First-principles data

When interstitial H in BaPd2S4 in P21/m is calculated with r2SCAN with HSE06 band edges (remark: further charges may be stable), the zero-phonon transition energy for hole capture by the q = -1 defect is 1.25 eV, the lattice reorganization energy λ (h⁺ capture, initial q = -1) is 0.29 eV, the mean energy of the phonons coupled to hole capture by a centre of charge -1 is 24 meV, the lower bound on the electron–phonon coupling strength (Huang–Rhys S) for hole capture at defect charge -1 is 11.8, the classical energy barrier for hole capture by multiphonon emission at charge -1 is 0.80 eV and the E_em (radiative h⁺ capture, initial charge -1) is 0.96 eV.

We ran r2SCAN with HSE06 band edges on the Cu self-interstitial in monoclinic copper titanium selenide Cu2TiSe3 in C2/m, monoclinic (at the chemical potential limit most favorable to the defect) and found that its defect formation energy E^f for a mid-gap Fermi level is 0.34 eV.